| Crystal | Case | Method | Remark | ⁶⁷Zn C_Q [MHz] |
|---|---|---|---|---|
| amorphous InGaZnO4 of low density (5.24 g/cm³) | Zn atom (bonded to 4 O at 1.88 to 2.21 Å), defect-free, quenched sample 2 | HSE06 on r²SCAN geometries | such values missed their lab check; a learned potential made the glass; the sign means little, as η is near 1 | -32.1 |
| a-Ga-Zn-O (cation ratio Ga:Zn = 1:5) | Zn atom (bonded to 4 O at 1.89 to 2.13 Å) (the higher in coupling of 2 such), undefected host, quenched structure no. 1 | r²SCAN with semicore states | such values missed their lab check; a learned potential made the glass | 36.2 |
| In-Ga-Zn oxide (amorphous, 1:1:4 metal atomic ratio) | Zn atom (bonded to 4 O at 1.90 to 2.03 Å) (the higher in coupling of 2 such), undefected host, quenched structure no. 3 | HSE06 on r²SCAN geometries | such values missed their lab check; a learned potential made the glass | 19.9 |
| a-In-Zn-O (cation ratio In:Zn = 1:5) | Zn atom (bonded to 4 O at 1.92 to 1.98 Å), undefected host, quenched structure no. 1 | r²SCAN with semicore states | such values missed their lab check; a learned potential made the glass | 18.2 |